ordered W0.25Mo0.75Te1.5S0.5 in No. 6; DFT-LDA (remark: doubtful: it includes the strain energy of another functional's geometry); WMo3Te8–WMo3S8 mixing energy (Pmm2 endmembers as reference) 30.46 meV/atom
ordered ZnS0.5Se0.5 in No. 186; DFT (PBE); formation energy -0.75 eV per atom
(0001) rhombohedral LaOF surface, 20.1 Å slab; DFT (PBEsol); γ_surf 0.90 J/m2
ordered Zr0.5Ti0.5O2 in No. 7; PBE+rVV10L; average volume per atom 11.1 Å3/atom
Cr2O3 in R-3c, neutral O interstitial, 40-atom cell, Cr-rich; DFT (PBEsol); defect formation energy 6.35 eV
(100) Mg3H2Cl4 surface in No. 139, 14.6 Å slab; HSE06@PBE; computed min. direct gap 5.218 eV
BaMg14Ga in No. 38, Cd_Mg (site 1 of 7), 1-in-28 replacement; DFT-LDA; unit cell dimension a 10.14 angstrom; unit cell dimension b 6.257 angstrom; lattice parameter c 11.65 angstrom; mean distance between the dopant and its 12 nearest neighbours 3.142 angstrom; volumetric strain based on volume per atom -0.557 %
TaNbP2 in C2; DFT (PBEsol); unit cell dimension a 4.689 angstrom; unit cell dimension b 11.28 angstrom; lattice parameter c 3.310 angstrom; D_calc 8.995 g/cm^3; avg. NN distance rNN 2.513 angstrom; average distance between P and its 6 nearest neighbours 2.519 angstrom
SrGa2Al2 in No. 44, neutral Sr_Al (5-fold site), relative to the pure elements, supercell of 25 atoms; DFT (PBEsol); defect formation energy 1.91 eV
Ga2AlP3 in P3m1, neutral P vacancy (site 4 of 6), 36-atom cell; HSE03; computed maximum gap around the Fermi energy 0.860 eV; computed energy gap between occupied and unoccupied states 0.000 eV; maximum local spin moment 0.129 μB
(11-20) TiS surface in No. 187, 9.7 Å slab; DFT-LDA; density of states within about 0.2 eV of the Fermi energy 0.947 states/eV per atom
(001) Ba2CuO3 surface in No. 71, 12.9 Å slab; PBEsol+U (remark: doubtful); density of states within about 0.2 eV of the Fermi energy 0.118 states/eV per atom
(111) cubic Mg2Sn surface, 11.8 Å slab; r2SCAN meta-GGA; computed min. direct gap 1.406 eV; vs observed: bulk Mg2Sn (Fm-3m): smallest direct gap 1.2 eV
InGaZnO4 in No. 74; DFT (PBE); formation energy -1.63 eV per atom
ordered Mg0.8Zn0.2O in No. 166, neutral V_O (site 3 of 3), relative to the pure elements, supercell of 40 atoms; SevenNet-0 (machine-learned potential); defect formation energy 7.23 eV
Au5Cd8 in No. 217; DFT-LDA (remark: doubtful: it includes the strain energy of another functional's geometry); formation energy -0.14 eV per atom
Cs2NaAgF6 in I4/mmm; PET-MAD-S 1.6 (machine-learned potential) (remark: doubtful: the cell and its end members may not have kept one structure); CsAgF3–CsNaF3 mixing energy (I4/mcm endmembers as reference) -144.7 meV/atom
(001) TiGeSi surface in No. 15, 8.7 Å slab; DFT (PBE); work function φ 3.81 eV
TiRuO4 in Cmmm, (100) surface, 6.4 Å film; WC (remark: doubtful: it includes the strain energy of another functional's geometry); γ_surf 0.99 J/m2
InP in No. 129; DFT (PBEsol) (remark: doubtful); density of states within about 0.4 eV of the Fermi energy 0.271 states/eV per atom
(10-10) hexagonal antiperovskite Ba3NBi surface, 13.5 Å slab; PET-MAD-S 1.6 (machine-learned potential); γ_surf 0.42 J/m2
OsSe2 in Pa-3, (001) surface, 5.9 Å film; DFT (PBEsol); ionization potential 4.81 eV
ordered Mg0.5Cd0.5I2 in No. 12, two-dimensional (2D) nanosheet, 4 ML; DFT-LDA; electron affinity 4.34 eV
ordered W0.5Mo0.5S0.5Se1.5 in No. 31; GW (G₀W₀@PBE); computed electronic band gap 1.15 eV